Computed values

NaCl (100)/Sr3Ti2O7 (001) interface by r²SCAN+rVV10 with HSE06 band edges -> valence band lineup (NaCl measured from Sr3Ti2O7) -1.52 eV, conduction band lineup (NaCl measured from Sr3Ti2O7) 1.71 eV
MoSe2 (0001)/RbF (100) interface by r²SCAN+rVV10 with HSE06 band edges -> valence band lineup (MoSe2 measured from RbF) 2.54 eV, conduction band lineup (MoSe2 measured from RbF) -3.80 eV
Cmcm Sr2Ta2O7(010) on Fm-3m Rb2PbCl6(110) by r²SCAN+rVV10 with HSE06 band edges -> valence band lineup (Sr2Ta2O7 measured from Rb2PbCl6) 1.11 eV, conduction band lineup (Sr2Ta2O7 measured from Rb2PbCl6) 3.19 eV
ZnCl2 (010)/monoclinic Ga2O3 (100) interface by r²SCAN+rVV10 with HSE06 band edges -> valence band lineup (ZnCl2 measured from Ga2O3) 0.262 eV, conduction band lineup (ZnCl2 measured from Ga2O3) 1.66 eV
Fm-3m NaCl(100) on R-3m RbHoS2(10-11) by r²SCAN+rVV10 with HSE06 band edges (remark: 4f levels left out) -> valence band lineup (NaCl measured from RbHoS2) -2.29 eV, conduction band lineup (NaCl measured from RbHoS2) 1.24 eV
SnS2 (0001)/Ba2Bi2O5 (100) interface by r²SCAN+rVV10 with HSE06 band edges -> valence band lineup (SnS2 measured from Ba2Bi2O5) -1.19 eV, conduction band lineup (SnS2 measured from Ba2Bi2O5) -1.64 eV
SrCO3 (100)/Ba2TiSi2O8 (100) interface by r²SCAN+rVV10 with HSE06 band edges -> valence band lineup (SrCO3 measured from Ba2TiSi2O8) 0.789 eV, conduction band lineup (SrCO3 measured from Ba2TiSi2O8) 1.33 eV
Pnma TcP3(100) on P42/mnm MgF2(110) by r²SCAN+rVV10 with HSE06 band edges -> valence band lineup (TcP3 measured from MgF2) 5.81 eV, conduction band lineup (TcP3 measured from MgF2) -2.87 eV
MgI2 (0001)/LaCrO3 (110) interface by r²SCAN+rVV10 with HSE06 band edges -> valence band lineup (MgI2 measured from LaCrO3) -0.965 eV, conduction band lineup (MgI2 measured from LaCrO3) -1.23 eV
CaWO4 (001)/TiO2 (112) (I41/amd) interface by r²SCAN+rVV10 with HSE06 band edges -> valence band lineup (CaWO4 measured from TiO2) -0.735 eV, conduction band lineup (CaWO4 measured from TiO2) 1.25 eV
AlAs (100)/CaTe (100) interface by r²SCAN+rVV10 with HSE06 band edges -> valence band lineup (AlAs measured from CaTe) 0.294 eV, conduction band lineup (AlAs measured from CaTe) 0.250 eV
I-42d ZnSnSb2(101) on P42/mnm SnO2(100) by r²SCAN+rVV10 with HSE06 band edges -> valence band lineup (ZnSnSb2 measured from SnO2) 3.45 eV, conduction band lineup (ZnSnSb2 measured from SnO2) 0.963 eV